First-principles data

compound & symmetry & functional & theoretical Eg [eV] \\
\hline
ScNaF4 & R-3m & LDA & 6.41 \\